Q: What does HISS give for a peroxo species hosting self-trapped holes (charge state +2) in reduced-density a-InGaZnO₄ (5.53 g/cm³) (on atoms within a few Å of an O site at the top of the valence band, originally bonded to Ga at 2.00 Å, Zn at 2.06 Å, In at 2.08 Å, In at 2.16 Å) (remark: a learned potential made the glass; not checked against measurements, and a related check on crystals missed; a single hole may be bound too weakly; one site in one model; includes a lasting rearrangement of the glass; a lower form of another sort isn't counted)?
A: The effective correlation energy U is 0.04 eV.